Computed values

1. Ca4As2Te (space group Fd-3m, no. 227): r2SCAN+rVV10 pressure coefficient of the band gap dE_g/dP -4.5 meV/GPa, calculated change in band gap per unit volumetric strain 0.16 eV, calculated derivative of the smallest direct gap with respect to ln V 0.14 eV, incompressibility K 36.2 GPa
2. Ba2PF (space group P3m1, no. 156): r2SCAN+rVV10 pressure coefficient of the band gap dE_g/dP 23.5 meV/GPa, calculated change in band gap per unit volumetric strain -0.72 eV, calculated derivative of the smallest direct gap with respect to ln V -0.81 eV, incompressibility K 30.6 GPa
3. trichloroethane (C2H3Cl3) (space group Pnma, no. 62): r2SCAN+rVV10 pressure coefficient of the band gap dE_g/dP -172 meV/GPa, calculated change in band gap per unit volumetric strain 1.50 eV, calculated derivative of the smallest direct gap with respect to ln V 1.49 eV, incompressibility K 8.7 GPa
4. Cu2SnF8 (space group C2/m): r²SCAN pressure coefficient of the band gap dE_g/dP -20.3 meV/GPa, calculated change in band gap per unit volumetric strain 1.08 eV, calculated derivative of the smallest direct gap with respect to ln V 1.44 eV, volume scaling exponent of the magnetic moment -0.01, incompressibility K 53.2 GPa